Computed values

compound; space group; system; method; isotropic ¹³C hyperfine coupling a [MHz]; axial ¹³C hyperfine coupling b (A∥ = a + 2b) [MHz]; net spin on the atom (in its Voronoi cell) [electrons]; net p spin on the atom (in its PAW sphere) [electrons]
4H-CSi; P6₃mc, No. 186; Tc_Si, 4H polytype, charge +1, spin 1, on the quasi-cubic site of Si, about C3v symmetry, nucleus: C with 4 Si at 1.89 to 1.92 Å, 3.08 Å from the atom with the most spin; HSE06; -1.00; 0.62; -0.004; -0.003